## atomic Cl adsorbed on bare Re(0001), coverage 0.95 per nm²
rev-vdW-DF2 results
remark: the same calculation in r2SCAN+rVV10 missed its lab check
adsorption energy (negative if bound): -3.97 eV
adsorption energy (against half a free Cl2 molecule): -2.55 eV

## N2H4* on Br-precovered Mo(110), 6.2 Br nm⁻², A = 1.12 nm²
optB88-vdW//rev-vdW-DF2 results
remark: the same calculation in rev-vdW-DF2 missed its lab check on clean surfaces
adsorption energy (negative if bound): -1.55 eV
change in adsorption energy from the clean surface (positive if weaker): 0.17 eV

## NH adsorbed on Ru(0001), with a quarter layer of O in hcp hollows (2×2), coverage 0.99 per nm², intact
r²SCAN+rVV10 in VASP results
remark: not checked against measurements
adsorption energy (negative if bound): -4.72 eV

## benzene adsorbed on Si(100)-(2×1), with one OH and one H on each dimer, and every OH on the same side of the row, coverage 0.85 per nm², intact
r²SCAN+rVV10 results
remark: not checked against measurements
adsorption energy (negative if bound): -0.41 eV